Relaxed structures from a DFT study of P substituting for Sc at the coincidence interface of Al3Sc(111) with N-terminated wurtzite AlN(000-1)

They can include metastable forms and reference structures, such as a clean host or a free molecule. Learned potentials proposed many of the starting structures, and made any amorphous part.

A periodic cell (Al133N52PSc26), relaxed in r2SCAN with the first 42 atoms held:
212
Lattice="11.5584 0 0 -5.7792 10.0099 0 0.4357 -1.8215 26.6868" pbc="T T T"
Al 9.463 2.091 21.524
N 1.896 -0.734 21.646
N 5.02 0.044 21.645
N 8.093 0.797 21.587
N -0.288 1.554 21.588
N 5.932 3.157 21.632
N -2.54 3.924 21.591
N 0.586 4.606 21.641
N 3.678 5.422 21.628
N -1.651 6.96 21.646
N 4.521 8.515 21.634
N 2.839 2.342 21.706
N 6.767 6.238 21.708
N 1.432 7.695 21.701
Al 0.093 -0.245 22.242
Al 3.24 0.523 22.241
Al 6.345 1.363 22.238
Al 4.173 3.673 22.249
Al -1.172 5.153 22.244
Al 1.919 5.875 22.246
Al 4.947 6.727 22.242
Al -3.413 7.491 22.241
Al -0.34 8.261 22.237
Al 8.54 -0.987 22.253
Al 1.031 2.829 22.266
Al 7.252 4.425 22.26
Al 2.216 -0.417 24.783
Al 5.123 -0.433 24.786
Al 5.075 4.538 24.823
Al 2.209 4.629 24.821
Al -2.12 7.066 24.789
Al 3.72 7.064 24.816
Al 8.05 -0.421 24.884
Al 10.939 -0.405 24.853
Al 6.552 2.018 24.858
Al 0.74 2.106 24.886
Sc 3.612 2.074 24.883
Al 7.989 4.525 24.888
Al -0.712 4.599 24.859
Sc 6.587 7.032 24.88
Sc 0.801 7.121 24.885
Sc 9.444 2.069 24.973
Al 3.243 2.23 0.539
Al 4.679 4.724 0.525
Al 1.781 4.762 0.545
Al 0.336 7.248 0.527
Al 6.115 7.221 0.544
Al -1.108 9.743 0.537
Al 1.82 9.742 0.54
Al 4.7 9.75 0.524
Al -3.982 9.752 0.539
Sc 6.137 2.203 0.584
Al 9.04 2.227 0.577
Sc 0.375 2.26 0.581
Al 7.556 4.725 0.579
Al -1.1 4.761 0.58
Sc 3.241 7.244 0.579
Sc -2.575 7.252 0.582
Al 0.361 0.582 2.932
Sc 3.244 0.581 2.917
Al 6.138 0.574 2.924
Sc 9.034 0.572 2.922
Al -1.082 3.086 2.949
Al 1.802 3.089 2.926
Al 4.688 3.074 2.927
Al 7.584 3.075 2.947
Al -2.539 5.585 2.948
Sc 0.358 5.593 2.93
Al 3.24 5.588 2.929
Sc 6.122 5.576 2.926
Al -3.988 8.087 2.926
Al -1.097 8.087 2.926
Al 1.806 8.085 2.926
Al 4.691 8.082 2.93
Al 1.805 1.432 5.299
Al 4.697 1.424 5.297
Al 7.603 1.407 5.306
Al 10.476 1.419 5.315
Al 0.367 3.94 5.324
Sc 3.244 3.932 5.279
Al 6.136 3.92 5.306
Sc 9.035 3.924 5.331
Al -1.075 6.429 5.314
Al 1.803 6.43 5.32
Al 4.69 6.422 5.306
Al 7.574 6.42 5.301
Al -2.528 8.928 5.284
Sc 0.367 8.931 5.268
Al 3.253 8.928 5.302
Sc 6.142 8.924 5.298
Al 4.66 -0.239 7.63
Sc -2.578 7.263 7.647
Al 7.573 -0.272 7.663
Al 1.857 -0.18 7.684
Al 10.485 -0.211 7.683
Al 3.27 2.241 7.668
Sc 6.201 2.224 7.67
Sc 0.37 2.305 7.678
Al 9.062 2.263 7.719
Al 4.714 4.743 7.668
Al 7.587 4.768 7.693
Al 0.335 7.249 7.69
Sc 3.277 7.265 7.685
Al 6.145 7.301 7.702
Al -1.041 4.804 7.765
Al 1.803 4.787 7.77
Al 4.731 2.925 9.897
Al 6 0.411 10
Al 0.486 0.723 9.961
Al 3.334 5.536 10.045
Al -2.468 5.582 10.017
Al 1.77 7.98 9.99
Al -1.292 8.191 9.972
Al 4.69 8.161 10.047
Sc 8.945 0.567 10.09
Al 2.003 3.131 10.078
Al 7.653 3.111 10.124
Sc 6.21 5.675 10.097
Al -3.998 8.357 10.053
Al -1.017 3.186 10.166
P 0.044 6.363 11.071
Sc 3.242 0.552 11.964
Sc 0.115 -0.608 12.312
Al 6.287 1.661 12.342
Al 0.799 2.516 12.338
Sc 3.902 3.819 12.307
Al -3.438 7.143 12.31
Sc 0.134 8.628 12.306
Al 9.334 2.205 12.413
Al -1.475 4.914 12.417
Al 2.066 6.257 12.405
Al 4.834 6.617 12.425
Al 3.048 8.856 12.424
Al 7.284 4.362 12.46
N 3.227 0.522 14.158
N -3.436 7.426 14.247
N 6.352 1.315 14.298
N 9.439 2.059 14.348
N 0.964 2.818 14.268
N -1.212 5.139 14.309
N 1.877 5.919 14.31
N -0.312 8.266 14.339
N 0.124 -0.268 14.387
N 4.077 3.62 14.38
N 7.212 4.389 14.395
N 5.002 6.681 14.382
N 2.784 9.015 14.39
Al 1.933 -0.765 14.806
Al 4.986 0.048 14.822
Al 2.759 2.295 14.798
Al 0.56 4.625 14.816
Al -1.634 6.96 14.803
Al 8.111 0.789 14.872
Al -0.35 1.527 14.863
Al 5.865 3.111 14.851
Al -2.561 3.858 14.87
Al 3.654 5.415 14.891
Al 6.775 6.182 14.867
Al 1.449 7.723 14.874
Al 4.554 8.473 14.893
N 1.925 -0.76 16.723
N 4.992 0.041 16.732
N 2.77 2.306 16.715
N 0.569 4.631 16.731
N -1.662 6.952 16.724
N 8.115 0.803 16.803
N -0.339 1.562 16.79
N 5.886 3.107 16.759
N -2.546 3.865 16.796
N 3.659 5.416 16.785
N 6.788 6.201 16.764
N 1.443 7.712 16.767
N 4.555 8.483 16.788
Al 8.554 -1.02 17.293
Al 0.134 -0.258 17.26
Al 3.224 0.536 17.295
Al 6.317 1.32 17.286
Al 9.451 2.077 17.338
Al 1.021 2.845 17.278
Al 4.1 3.604 17.272
Al 7.214 4.402 17.28
Al -1.199 5.168 17.27
Al 1.884 5.922 17.307
Al 5.007 6.693 17.309
Al -3.427 7.462 17.295
Al -0.336 8.245 17.27
N 8.54 -1.029 19.194
N 0.136 -0.26 19.169
N 3.226 0.543 19.2
N 6.311 1.321 19.183
N 1.051 2.848 19.181
N 4.119 3.616 19.186
N 7.214 4.429 19.185
N -1.188 5.185 19.174
N 1.888 5.922 19.206
N 5.005 6.702 19.21
N -3.431 7.468 19.202
N -0.328 8.25 19.188
N 9.458 2.083 19.332
Al 1.906 -0.751 19.745
Al 4.998 0.03 19.742
Al 8.04 0.732 19.683
Al -0.218 1.53 19.68
Al 5.898 3.131 19.736
Al -2.568 3.989 19.681
Al 0.577 4.632 19.748
Al 3.672 5.413 19.733
Al -1.65 6.97 19.742
Al 4.549 8.495 19.737
Al 2.82 2.34 19.773
Al 6.771 6.217 19.772
Al 1.432 7.7 19.766

A periodic cell (Al133N52PSc26), relaxed in r2SCAN with the first 42 atoms held:
212
Lattice="11.5584 0 0 -5.7792 10.0099 0 0.4357 -1.8215 26.6868" pbc="T T T"
Al 9.463 2.091 21.524
N 1.896 -0.734 21.646
N 5.02 0.044 21.645
N 8.093 0.797 21.587
N -0.288 1.554 21.588
N 5.932 3.157 21.632
N -2.54 3.924 21.591
N 0.586 4.606 21.641
N 3.678 5.422 21.628
N -1.651 6.96 21.646
N 4.521 8.515 21.634
N 2.839 2.342 21.706
N 6.767 6.238 21.708
N 1.432 7.695 21.701
Al 0.093 -0.245 22.242
Al 3.24 0.523 22.241
Al 6.345 1.363 22.238
Al 4.173 3.673 22.249
Al -1.172 5.153 22.244
Al 1.919 5.875 22.246
Al 4.947 6.727 22.242
Al -3.413 7.491 22.241
Al -0.34 8.261 22.237
Al 8.54 -0.987 22.253
Al 1.031 2.829 22.266
Al 7.252 4.425 22.26
Al 2.216 -0.417 24.783
Al 5.123 -0.433 24.786
Al 5.075 4.538 24.823
Al 2.209 4.629 24.821
Al -2.12 7.066 24.789
Al 3.72 7.064 24.816
Al 8.05 -0.421 24.884
Al 10.939 -0.405 24.853
Al 6.552 2.018 24.858
Al 0.74 2.106 24.886
Sc 3.612 2.074 24.883
Al 7.989 4.525 24.888
Al -0.712 4.599 24.859
Sc 6.587 7.032 24.88
Sc 0.801 7.121 24.885
Sc 9.444 2.069 24.973
Al 3.243 2.205 0.539
Al 1.78 4.736 0.544
Al 4.68 4.698 0.525
Al 0.336 7.226 0.524
Al 6.113 7.195 0.54
Al -3.982 9.727 0.537
Al -1.107 9.717 0.538
Al 1.819 9.716 0.543
Al 4.696 9.724 0.525
Sc 0.375 2.235 0.579
Sc 6.135 2.178 0.579
Al 9.038 2.201 0.577
Al -1.102 4.733 0.58
Al 7.552 4.698 0.577
Sc -2.575 7.224 0.587
Sc 3.239 7.215 0.578
Al 0.358 0.536 2.925
Sc 3.246 0.531 2.917
Al 6.139 0.525 2.925
Sc 9.03 0.523 2.93
Al -1.086 3.036 2.947
Al 1.804 3.04 2.924
Al 4.69 3.026 2.93
Al 7.579 3.025 2.947
Al -2.543 5.534 2.949
Al 3.24 5.538 2.93
Sc 6.123 5.53 2.922
Sc 0.354 5.55 2.925
Al -3.987 8.037 2.924
Al -1.095 8.044 2.928
Al 1.806 8.041 2.929
Al 4.685 8.034 2.925
Al 4.703 1.349 5.299
Al 7.594 1.341 5.322
Al 10.471 1.345 5.314
Al 1.802 1.355 5.283
Al 0.359 3.87 5.299
Sc 3.245 3.857 5.295
Al 6.137 3.856 5.313
Sc 9.026 3.852 5.329
Al 7.562 6.349 5.308
Al -1.086 6.365 5.306
Al 1.801 6.366 5.306
Al 4.692 6.358 5.302
Al -2.528 8.86 5.297
Sc 0.371 8.862 5.28
Al 3.254 8.862 5.319
Sc 6.138 8.855 5.27
Al 1.832 -0.289 7.632
Sc 0.387 2.228 7.647
Al 4.672 -0.328 7.669
Al 10.477 -0.287 7.693
Al 3.282 2.11 7.679
Sc 6.179 2.152 7.676
Al -1.075 4.681 7.691
Al 1.84 4.664 7.699
Al 4.721 4.662 7.68
Al 7.577 4.655 7.72
Sc -2.587 7.153 7.675
Al 0.338 7.184 7.667
Sc 3.242 7.166 7.683
Al 6.124 7.212 7.663
Al 7.613 -0.328 7.769
Al 9.049 2.128 7.761
Al -1.248 8.076 9.902
Al 0.542 0.648 9.971
Al 4.75 2.834 9.955
Al -1.12 2.971 10.014
Al 3.308 5.497 10.044
Al 1.713 7.98 10.041
Al 4.618 8.114 9.992
Al -4.065 8.235 10
Al 6.078 0.325 10.071
Al 2.044 2.91 10.053
Al -2.543 5.447 10.129
Sc 0.399 5.42 10.093
Sc 6.166 5.598 10.088
Al 7.637 2.902 10.166
P 9.849 0.404 11.074
Sc 3.233 0.548 11.963
Sc 0.213 -0.796 12.316
Al 6.159 1.662 12.337
Al 0.724 3.002 12.324
Sc 3.788 3.83 12.299
Al -3.104 7.361 12.323
Sc -0.048 8.353 12.305
Al 9.382 2.434 12.426
Al 7.408 4.437 12.404
Al 1.898 6.143 12.424
Al 4.728 6.574 12.411
Al 2.969 8.721 12.416
Al -1.258 5.129 12.46
N 3.216 0.567 14.157
N 8.562 -0.958 14.329
N 6.342 1.372 14.271
N 9.434 2.098 14.319
N 0.961 2.88 14.271
N 7.225 4.43 14.336
N -3.439 7.482 14.269
N 0.128 -0.238 14.362
N 4.078 3.654 14.365
N -1.21 5.196 14.395
N 1.881 5.956 14.38
N 5.003 6.715 14.368
N -0.313 8.293 14.377
Al 1.929 -0.72 14.822
Al 4.986 0.087 14.801
Al 8.107 0.83 14.839
Al -0.345 1.559 14.828
Al 2.753 2.334 14.801
Al 5.869 3.164 14.839
Al 6.78 6.224 14.84
Al -1.648 7.002 14.849
Al -2.556 3.907 14.87
Al 0.561 4.674 14.871
Al 3.657 5.449 14.892
Al 1.453 7.757 14.883
Al 4.556 8.509 14.881
N 1.921 -0.726 16.732
N 4.993 0.075 16.721
N 2.769 2.336 16.715
N 5.893 3.141 16.746
N 6.79 6.223 16.748
N 8.114 0.825 16.775
N -0.341 1.589 16.769
N -2.553 3.888 16.796
N 0.57 4.656 16.77
N 3.668 5.44 16.79
N -1.665 6.989 16.758
N 1.45 7.749 16.774
N 4.551 8.511 16.775
Al 8.555 -0.991 17.298
Al 0.129 -0.228 17.256
Al 3.227 0.564 17.294
Al 6.319 1.348 17.274
Al 9.45 2.098 17.326
Al 1.019 2.865 17.285
Al 4.104 3.63 17.273
Al 7.214 4.431 17.284
Al -1.204 5.194 17.277
Al 1.892 5.951 17.308
Al 5.011 6.717 17.302
Al -3.434 7.49 17.299
Al -0.333 8.28 17.273
N 8.542 -1.011 19.195
N 0.133 -0.244 19.165
N 3.228 0.558 19.2
N 6.314 1.338 19.174
N 1.05 2.857 19.185
N 4.121 3.629 19.186
N 7.213 4.445 19.187
N -1.192 5.198 19.18
N 1.891 5.94 19.208
N 5.007 6.719 19.205
N -3.436 7.484 19.206
N -0.326 8.269 19.191
N 9.457 2.094 19.325
Al 1.905 -0.736 19.743
Al 5 0.045 19.743
Al 8.039 0.746 19.684
Al -0.219 1.542 19.681
Al 5.899 3.144 19.737
Al -2.569 3.999 19.682
Al 0.577 4.645 19.744
Al 3.674 5.427 19.732
Al -1.651 6.985 19.739
Al 4.55 8.509 19.737
Al 2.821 2.351 19.774
Al 6.77 6.232 19.774
Al 1.434 7.715 19.766

A periodic cell (Al133N52PSc26), relaxed in r2SCAN with the first 42 atoms held:
212
Lattice="11.5584 0 0 -5.7792 10.0099 0 0.4357 -1.8215 26.6868" pbc="T T T"
Al 9.463 2.091 21.524
N 1.896 -0.734 21.646
N 5.02 0.044 21.645
N 8.093 0.797 21.587
N -0.288 1.554 21.588
N 5.932 3.157 21.632
N -2.54 3.924 21.591
N 0.586 4.606 21.641
N 3.678 5.422 21.628
N -1.651 6.96 21.646
N 4.521 8.515 21.634
N 2.839 2.342 21.706
N 6.767 6.238 21.708
N 1.432 7.695 21.701
Al 0.093 -0.245 22.242
Al 3.24 0.523 22.241
Al 6.345 1.363 22.238
Al 4.173 3.673 22.249
Al -1.172 5.153 22.244
Al 1.919 5.875 22.246
Al 4.947 6.727 22.242
Al -3.413 7.491 22.241
Al -0.34 8.261 22.237
Al 8.54 -0.987 22.253
Al 1.031 2.829 22.266
Al 7.252 4.425 22.26
Al 2.216 -0.417 24.783
Al 5.123 -0.433 24.786
Al 5.075 4.538 24.823
Al 2.209 4.629 24.821
Al -2.12 7.066 24.789
Al 3.72 7.064 24.816
Al 8.05 -0.421 24.884
Al 10.939 -0.405 24.853
Al 6.552 2.018 24.858
Al 0.74 2.106 24.886
Sc 3.612 2.074 24.883
Al 7.989 4.525 24.888
Al -0.712 4.599 24.859
Sc 6.587 7.032 24.88
Sc 0.801 7.121 24.885
Sc 9.444 2.069 24.973
Al 3.24 2.215 0.532
Al 4.677 4.712 0.516
Al 1.776 4.75 0.534
Al 0.332 7.237 0.517
Al 6.109 7.208 0.535
Al -3.985 9.74 0.533
Al -1.111 9.73 0.532
Al 1.817 9.729 0.532
Al 4.694 9.737 0.516
Sc 0.372 2.248 0.57
Sc 6.133 2.189 0.57
Al 9.036 2.213 0.568
Al -1.104 4.749 0.569
Al 7.549 4.712 0.569
Sc -2.579 7.239 0.574
Sc 3.235 7.23 0.572
Al 6.132 0.547 2.908
Sc 9.026 0.545 2.906
Al 0.353 0.557 2.913
Sc 3.238 0.554 2.908
Al 4.682 3.05 2.91
Al 7.573 3.049 2.926
Al -1.09 3.06 2.927
Al 1.795 3.064 2.908
Al -2.549 5.562 2.929
Sc 0.35 5.572 2.905
Al 3.233 5.566 2.916
Sc 6.114 5.556 2.906
Al -3.995 8.062 2.912
Al -1.102 8.066 2.912
Al 1.8 8.062 2.918
Al 4.68 8.057 2.916
Al 1.788 1.394 5.266
Al 4.689 1.39 5.268
Al 7.589 1.37 5.275
Al 10.46 1.377 5.28
Al 0.358 3.906 5.274
Sc 3.235 3.9 5.265
Al 6.124 3.897 5.276
Sc 9.022 3.888 5.296
Al -1.082 6.394 5.279
Al 1.801 6.4 5.289
Al 4.675 6.401 5.286
Al 7.554 6.389 5.279
Al -2.542 8.89 5.271
Sc 0.354 8.899 5.269
Al 3.239 8.888 5.293
Sc 6.125 8.889 5.276
Al 3.255 2.174 7.631
Sc 6.181 2.195 7.599
Sc 0.335 2.271 7.606
Al 4.718 4.723 7.634
Sc -2.572 7.193 7.61
Al 0.345 7.211 7.64
Al 4.634 -0.277 7.651
Al 7.547 -0.31 7.681
Al 10.455 -0.258 7.653
Al 1.827 -0.237 7.654
Al 9.024 2.22 7.678
Al -1.093 4.724 7.667
Al 1.832 4.705 7.676
Al 7.579 4.713 7.66
Sc 3.255 7.218 7.715
Al 6.13 7.258 7.683
Al 0.407 0.644 9.839
Al 4.747 2.986 9.776
Al -1.217 8.076 9.849
Al 5.921 0.435 10.014
Al 1.961 2.965 9.96
Al 7.611 3.065 10.036
Al -2.524 5.502 10.022
Al 1.733 8.017 10.032
Al -4.002 8.245 9.958
Sc 8.919 0.552 10.082
Al -1.074 3.053 10.126
Sc 0.393 5.498 10.051
Al 3.32 5.485 10.14
Sc 6.192 5.618 10.061
Al 4.697 8.149 10.139
Sc 0.423 -0.48 12.308
Al 6.5 1.605 12.308
Sc 3.845 3.416 12.283
Al -3.163 7.24 12.26
Sc -0.038 8.421 12.254
Al 9.375 2.218 12.428
Al 0.925 2.491 12.411
Al 7.395 4.38 12.413
Al -1.287 5.027 12.404
Al 1.917 6.196 12.416
Al 4.812 6.573 12.39
Al 2.954 8.849 12.417
P 2.822 0.884 12.604
N -3.442 7.483 14.213
N 6.366 1.316 14.266
N 0.955 2.862 14.346
N 7.235 4.409 14.35
N -1.204 5.172 14.34
N 1.898 5.927 14.349
N 5 6.687 14.323
N -0.321 8.287 14.335
N 0.13 -0.255 14.407
N 3.213 0.558 14.415
N 9.452 2.075 14.362
N 4.094 3.625 14.368
N 2.819 9.023 14.365
Al 5.887 3.125 14.828
Al 6.785 6.203 14.821
Al -1.645 6.986 14.814
Al 1.462 7.738 14.849
Al 1.911 -0.761 14.891
Al 5.02 0.062 14.853
Al 8.134 0.796 14.864
Al -0.343 1.547 14.886
Al 2.747 2.363 14.886
Al -2.542 3.882 14.86
Al 0.562 4.656 14.852
Al 3.667 5.413 14.879
Al 4.573 8.483 14.886
N 5.9 3.118 16.743
N 6.792 6.213 16.733
N -1.667 6.974 16.732
N 1.917 -0.756 16.781
N 5.009 0.053 16.754
N 8.122 0.809 16.796
N -0.336 1.572 16.814
N 2.776 2.347 16.779
N -2.543 3.879 16.794
N 0.569 4.656 16.762
N 3.677 5.428 16.78
N 1.446 7.732 16.754
N 4.56 8.485 16.783
Al 8.558 -1.014 17.291
Al 0.125 -0.249 17.282
Al 3.231 0.554 17.308
Al 6.33 1.334 17.292
Al 9.452 2.09 17.338
Al 1.016 2.868 17.302
Al 4.12 3.627 17.291
Al 7.221 4.416 17.27
Al -1.2 5.186 17.276
Al 1.895 5.941 17.301
Al 5.016 6.7 17.309
Al -3.431 7.465 17.313
Al -0.327 8.255 17.278
N 8.543 -1.024 19.193
N 0.131 -0.254 19.184
N 3.23 0.549 19.21
N 6.317 1.332 19.186
N 1.048 2.857 19.2
N 4.131 3.628 19.198
N 7.216 4.438 19.18
N -1.19 5.193 19.179
N 1.896 5.933 19.204
N 5.011 6.709 19.209
N -3.432 7.468 19.214
N -0.324 8.254 19.194
N 9.456 2.091 19.334
Al 1.906 -0.746 19.745
Al 5.002 0.036 19.743
Al 8.043 0.737 19.685
Al -0.219 1.538 19.683
Al 5.905 3.139 19.741
Al -2.568 3.995 19.681
Al 0.579 4.643 19.747
Al 3.677 5.422 19.736
Al -1.648 6.975 19.746
Al 4.549 8.499 19.74
Al 2.823 2.348 19.772
Al 6.772 6.22 19.778
Al 1.436 7.706 19.767

A slab (Al133N52PSc26, net moment 6.4 μB), relaxed in r2SCAN with the first 42 atoms held:
212
Lattice="11.5584 0 0 -5.7792 10.0099 0 0 0 37.7" pbc="T T F"
N 8.093 0.797 13.529
N -0.288 1.554 13.53
Al 9.463 2.091 13.466
N 9.018 3.924 13.533
N 5.02 0.044 13.587
N 2.839 2.342 13.647
N 5.932 3.157 13.574
N 0.586 4.606 13.583
N 3.678 5.422 13.57
N 6.767 6.238 13.65
N -1.651 6.96 13.588
N 1.432 7.695 13.643
N 4.521 8.515 13.576
N -3.883 9.276 13.588
Al 3.24 0.523 14.183
Al 6.345 1.363 14.18
Al 1.031 2.829 14.208
Al 4.173 3.673 14.19
Al 7.252 4.425 14.202
Al -1.172 5.153 14.186
Al 1.919 5.875 14.188
Al 4.947 6.727 14.184
Al -3.413 7.491 14.183
Al -0.34 8.261 14.179
Al 2.761 9.023 14.195
Al 5.872 9.765 14.184
Al -2.12 7.066 16.731
Al -3.563 9.593 16.725
Al -0.656 9.577 16.728
Al 6.552 2.018 16.8
Al 0.74 2.106 16.828
Sc 3.612 2.074 16.824
Al 5.075 4.538 16.765
Al 7.989 4.525 16.83
Al -0.712 4.599 16.801
Al 2.209 4.629 16.763
Sc 6.587 7.032 16.822
Sc 0.801 7.121 16.827
Al 3.72 7.064 16.758
Al 2.271 9.589 16.826
Al 5.16 9.605 16.795
Sc 9.444 2.069 16.915
N 3.24 0.551 6.542
N 4.124 3.631 6.534
N 1.892 5.927 6.54
N 5.008 6.716 6.501
N -3.432 7.481 6.542
N -0.328 8.248 6.52
N 6.351 1.312 6.553
N 0.998 2.846 6.589
N 7.237 4.399 6.554
N -1.213 5.17 6.565
N 2.786 9.017 6.559
N 5.895 9.795 6.614
Al 5.07 0.016 6.835
N 9.462 2.09 6.814
Al 0.518 4.604 6.849
Al -1.601 6.952 6.842
Al 4.616 8.488 6.844
Al 8.087 0.833 6.873
Al -0.296 1.562 6.859
Al 2.733 2.362 6.863
Al 5.918 3.054 6.857
Al 9.06 3.909 6.875
Al 3.721 5.473 6.853
Al 6.728 6.217 6.851
Al 1.394 7.744 6.859
Al -3.928 9.295 6.877
N 4.981 0.037 8.81
Al 9.453 2.083 8.832
N 2.842 2.329 8.798
N 5.895 3.166 8.797
N 0.591 4.684 8.816
N 3.657 5.402 8.799
N 6.806 6.215 8.793
N -1.682 6.985 8.814
N 1.465 7.715 8.797
N 4.523 8.494 8.816
N -3.842 9.263 8.815
N 8.104 0.757 8.889
N 8.976 3.916 8.888
N -0.307 1.581 8.965
Al 6.319 1.326 9.182
Al 1.042 2.874 9.186
Al -1.202 5.192 9.194
Al 5.001 6.709 9.203
Al -0.334 8.254 9.205
Al 5.893 9.767 9.173
Al 3.244 0.541 9.295
Al 4.126 3.63 9.287
Al 7.219 4.434 9.29
Al 1.899 5.936 9.291
Al -3.424 7.479 9.295
Al 2.779 8.988 9.296
N 6.309 1.343 11.149
N 3.227 0.55 11.217
N 1.07 2.87 11.162
N 4.128 3.632 11.203
N 7.208 4.442 11.202
N -1.181 5.19 11.159
N 1.904 5.939 11.21
N 5.007 6.704 11.169
N -3.436 7.475 11.218
N -0.317 8.253 11.18
N 2.763 8.981 11.209
N 5.909 9.738 11.151
Al 8.073 0.78 11.544
Al -0.273 1.557 11.46
N 9.449 2.096 11.456
Al 5.015 0.04 11.639
Al 9.009 3.947 11.551
Al 0.578 4.636 11.643
Al -1.644 6.965 11.643
Al 4.556 8.501 11.639
Al 2.809 2.349 11.678
Al 5.908 3.13 11.656
Al 3.682 5.429 11.652
Al 6.768 6.224 11.681
Al 1.436 7.714 11.678
Al -3.891 9.273 11.657
Al 0.766 5.407 19.15
Sc 0.805 0.428 19.224
Al 3.675 0.388 19.167
Sc 6.567 0.367 19.217
Al 9.471 0.384 19.203
Al -0.662 2.931 19.205
Al 2.208 2.933 19.171
Al 5.118 2.894 19.154
Al 7.976 2.896 19.206
Sc -2.149 5.418 19.225
Sc 3.67 5.409 19.223
Al 6.543 5.381 19.173
Al -3.548 7.925 19.169
Al -0.683 7.911 19.166
Al 2.256 7.909 19.169
Al 5.121 7.923 19.151
Al 5.112 1.233 21.549
Al -0.671 6.243 21.55
Sc -2.107 8.746 21.545
Al 0.783 8.74 21.549
Al -0.654 1.238 21.571
Al 2.225 1.242 21.557
Al 8.005 1.231 21.564
Al -2.114 3.746 21.572
Al 3.666 3.745 21.559
Sc 6.548 3.732 21.558
Sc 0.783 3.751 21.551
Al -3.563 6.241 21.564
Al 2.233 6.24 21.554
Al 5.117 6.239 21.565
Al -4.995 8.748 21.564
Sc 3.676 8.739 21.552
Al 0.78 2.07 23.927
Sc 3.669 2.078 23.919
Al 6.561 2.078 23.932
Sc 9.451 2.073 23.942
Al -0.659 4.568 23.926
Al 2.227 4.573 23.926
Al 5.113 4.577 23.927
Al 7.999 4.567 23.928
Al -2.114 7.07 23.902
Sc 0.784 7.073 23.902
Al 3.677 7.066 23.914
Al -3.563 9.579 23.91
Al -0.664 9.582 23.906
Al 2.23 9.579 23.921
Al 5.119 9.579 23.921
Sc 6.559 7.067 23.955
Al 3.658 0.401 26.246
Sc 6.56 0.406 26.25
Al -0.672 7.903 26.236
Sc 0.774 0.4 26.293
Al 9.455 0.41 26.309
Al -0.661 2.904 26.311
Al 2.235 2.898 26.302
Al 5.134 2.938 26.297
Al 8.002 2.917 26.342
Sc -2.106 5.401 26.265
Al 0.782 5.418 26.287
Sc 3.672 5.415 26.295
Al -3.539 7.918 26.278
Al 2.235 7.899 26.254
Al 5.11 7.909 26.311
Al 6.569 5.381 26.353
Al 4.998 1.302 28.482
Al 0.776 8.626 28.472
Al 8.133 1.291 28.638
Al -0.683 6.252 28.62
Sc 3.621 8.739 28.64
Sc -2.052 8.774 28.625
Al 2.203 1.191 28.69
Sc 0.793 3.731 28.651
Al 3.681 3.781 28.699
Al 2.255 6.23 28.708
Al -3.545 6.253 28.682
Al -4.982 8.671 28.685
Al -2.068 3.73 28.753
Sc 6.579 3.689 28.837
Al 5.133 6.247 28.789
Al -0.689 1.207 28.872
Al 6.412 0.339 30.486
P 8.276 4.777 30.712
Al -2.214 6.976 30.933
Sc 0.728 7.249 30.935
Al 5.262 9.327 30.925
Sc 3.803 2.01 30.953
Al -0.704 4.752 30.957
Al 3.711 7.006 31.016
Al -3.661 9.465 31.002
Al 0.921 1.941 31.064
Al 4.936 4.633 31.069
Al 2.209 4.611 31.158
